First-principles data

a-Ga-Zn-O (cation ratio Ga:Zn = 1:1), O atom (bonded to 2 Ga and 1 Zn; 2.71 Å from the defect) at interstitial H (charge +1; as a hydroxyl; nearest metals Ga at 2.3 Å, Zn at 2.4 Å, Zn at 2.5 Å, Ga at 2.7 Å and Ga at 2.8 Å) by DFT-r2SCAN (remark: such values missed their lab check; a learned potential made the glass) => quadrupole coupling C_Q of ¹⁷O 5.21 MHz, field-gradient asymmetry η 0.38
ordered Hf0.5Zr0.5O2 (Pc, No. 7), Au at the Hf position (AuHf), net spin 0 μB at charge -1 and 1 μB at charge -2 by DD-r²SCAN (remark: such values missed their lab check) => relaxation energy (charge -1, from the geometry of charge -2) 1.29 eV, Huang Rhys factor (charge -1, from the geometry of charge -2) 24, effective phonon energy (charge -1, along the -1/-2 configuration coordinate) 49 meV, relaxation energy (charge -2, from the geometry of charge -1) 1.38 eV, Huang Rhys factor (charge -2, from the geometry of charge -1) 28, effective phonon energy (charge -2, along the -1/-2 configuration coordinate) 45 meV
one Sr atom on free-standing monolayer GaSe with one Se vacancy in the upper face, where it lands from above, in a periodic sheet of 63 atoms by r²SCAN+rVV10 => highest filled level relative to the vacuum (on the atom's side) -4.33 eV, lowest empty level relative to the vacuum (on the atom's side) -2.87 eV
one Cs atom on substrate-free monolayer 1H-TaS2 with an isolated O_S point defect in the top S sublayer by r²SCAN+rVV10 on rev-vdW-DF2 geometries (remark: this method missed its lab check; noisy, as this method makes the sheet falsely magnetic) => binding energy (at its deepest site, against the free atom, positive if bound) 4.17 eV, energy relative to the free atom (at the transition state for passing through) 5.09 eV, energy relative to an adatom on the pristine sheet (at its deepest site) -0.46 eV, energy relative to an adatom on the pristine sheet (at the transition state for passing through) 8.80 eV
β-Si3N4(0001) (NH2: 6.0 nm⁻², NH: 6.0 nm⁻²), band of the symmetric N-H stretch of NH2 bonded to Hf and Si (one mode per cell) at the reacting site after the step N-Hf(NH2)(NMe2)2* + NH3 → N-Hf(NH2)2(NMe2)* + HNMe2 (earlier: Hf(NMe2)4 binds at N-H and loses NMe2 as HNMe2, then NH3 replaces the grafted group's NMe2 with NH2, releasing HNMe2), 1.5 nm² cell by DFT-PBEsol (remark: not checked against measurements; another conformer than in r2SCAN+rVV10; the product may have lower forms; rough, from few k-points) => infrared intensity (per cell, summed over both in-plane directions) 33 km/mol
bare Mo(110), band of the C-C stretch of CH bonded to two C and Mo (mixed with the bend of CH bonded to two C and two Mo; the 3rd highest in wavenumber of 3 such; one mode per cell) at the reacting site after the step C5H5* → C5H4* + H* (earlier: Cp is adsorbed alone), 1.1 nm² cell by rev-vdW-DF2 (remark: the product may have lower forms) => mean length of the stretching bonds 1.439 Å
α-quartz SiO2(0001) with 9.7 F per nm², after replacing 2.8 O per nm² by 2 F each, removal of one surface atom as SiF4(g), 1.44 nm² cell by HSE06//r²SCAN+rVV10 (remark: not checked against measurements; an upper bound) => removal energy (at the easiest site found, with any ligands taken from the surface) 1.29 eV
Ge(100)-(2×1), with one H on each dimer atom, O atom (in HO3; bonded to 2 O) of reacted O3 (turned into HO3 (with H from the slab, on Ge)), coverage 0.78 per nm² by PBEsol ΔSCF on r²SCAN+rVV10 geometries (remark: other products may be lower; less sure, as electrons probably drifted into a level that the hole pulls down) => core-level O 1s binding energy (from the vacuum level of the adsorbate-free surface, calibrated to one measured line) 538.72 eV
Pca2₁ Hf0.5Zr0.5O2 with 12.5% La on cation sites and 6.25% F on anion sites, stress-free, one quasi-random Hf14Zr14La4O60F4 cell by DFT-PBEsol (remark: not checked against measurements) => mean optical permittivity 5.10
bare 4H-SiC(11-20), recoil ejection of C from the surface, kick along the outward normal to the C atom, which has 4 C-Si bonds to the surface and lies 1.56 Å below the highest atom, 1.07 nm² cell at 0 K, one trajectory after a recoil of 17.77 eV by r²SCAN molecular dynamics => gain in potential energy (at 37.7 fs) 11.34 eV, gain in potential energy (at 45.92 fs) 11.84 eV, gain in potential energy (at 58.26 fs) 12.50 eV, gain in potential energy (at 72.76 fs) 13.26 eV
bare Ag(111) surface, ordered monolayer of the thiol C11H24OS (R-SH → RS* + ½ H2, R = 11-hydroxyundecyl), 4.63 molecules per nm², 1 per cell by optB88-vdW on rev-vdW-DF2 geometries (remark: this kind of calculation missed its lab check; without the metal adatoms that real thiolates bind; such changes were mostly too negative; noisy by about 0.05 eV) => change in work function on coating -0.22 eV
m-HfO2, Si at the Hf position complexed with interstitial Cu (Si_Hf–Cu_i), charge +2, spin 1/2, about C1 symmetry, nucleus: Cu with 5 O at 1.91 to 2.24 Å, 1 Si at 2.52 Å and 1 Hf at 2.74 Å, part of the defect and with the most spin by DFT-HSE06 => net spin on the atom (in its Voronoi cell) 0.677 electrons, net s spin on the atom (in its PAW sphere) 0.002 electrons, net p spin on the atom (in its PAW sphere) -0.005 electrons, net d spin on the atom (in its PAW sphere) 0.694 electrons